MN15 predicts that chalcopyrite magnesium silicon phosphide (space group I-42d, tetragonal) (pressurized to 1.5 GPa) has a theoretical minimum direct energy gap of 3.125 eV. Measurements on MgSiP2 (chalcopyrite, I-42d) at ambient pressure find a band gap of 2.03 eV (298 K, pseudodirect, E perpendicular to c, photoconductivity).
rVV10 gives triclinic YBr2Cl (space group P1, triclinic) an incompressibility of 13 GPa.
r2SCAN0 predicts that orthorhombic Hg2MgSe2Te (space group Imm2, orthorhombic) has a theoretical minimum direct energy gap of 1.700 eV.
r2SCAN gives tetragonal In4ScLu3 (space group I4/mmm, tetragonal) a volume of 24.0 Å³/atom.
PBEsol predicts that Mg3Sc2Rh (space group P4/mmm) has a ΔE_f of -0.35 eV atom⁻¹.
r2SCAN gives PtCuPTe2 (space group Cmc21) a volume of 21.6 Å³/atom.
BEEF-vdW gives trigonal KCsAsH (space group P3m1, trigonal) an electron effective mass of 0.25 m0.
PBEsol+DMFT predicts that hexagonal Al5Mn (space group P-62m, hexagonal) ((0001) biaxial strain, ε = +0.5%) has a highest long-lived on-site d-electron moment in the paramagnetic (PM) phase of 0.362 μ_B, a maximum instantaneous local moment of a d shell of 2.021 μ_B and a quasiparticle mass enhancement of 1.347.
PBEsol predicts that WNbMo6 (space group Amm2) (remark: without LO-TO splitting) has a highest-frequency Γ mode without LO–TO splitting of 273 cm-1.
PBEsol gives Pd (space group Fm-3m) (-1.6% uniaxial strain along [111]) a (ρλ)_ab of 4.250 10⁻¹⁶ Ω m², a c-axis resistivity–mean free path product of 3.498 10⁻¹⁶ Ω m², an E_strained − E_unstrained of 2.276 meV/atom and a σ_uniaxial (tensile > 0) of -3.333 GPa.
HSE06 predicts that monoclinic Zn2CdSeTe2 (space group P2, monoclinic) (-1.2% [010] uniaxial strain) has an a-axis lattice constant of 4.191 Å, a unit-cell parameter b of 9.639 Å, a c-axis lattice parameter of 4.339 Å, a mass density of 6.179 g/cm³, a mean nearest-neighbour distance of 2.632 Å and a minimum first-shell distance around Te of 2.659 Å.
HSE06 predicts that rhombohedral magnesium selenide (space group R3m, rhombohedral) (+0.8% [1-100] uniaxial strain) has a theoretical minimum direct energy gap of 3.625 eV. Measurements on unstrained MgSe (zincblende, F-43m) find a band gap of 4.0 eV.
optB88-vdW gives triclinic PdSe2Br6 (space group P-1, triclinic) (pressurized to 4 GPa) (remark: doubtful: it relaxed to a cell whose proportions differ from the given one's by over 8%) a lowest optical phonon frequency at Γ (imaginary shown as negative) of 40.00 cm-1.
PBEsol predicts that Ge2ZrTiO8 (space group Cmm2) has an incompressibility of 218 GPa.
LDA gives tetragonal PdCu2Ti3 (space group P4/mmm, tetragonal) a theoretical band gap E_g of 0.00 eV.
HSE06 predicts that rhombohedral Ni3PtO6 (space group R3, rhombohedral) has a theoretical minimum direct energy gap of 1.996 eV and a maximum local spin moment of 1.722 μ_B.